According to rev-vdW-DF2, MnGeSSe in Pm has a mean distance from the Mn site to its 3 nearest neighbours of 2.618 Å.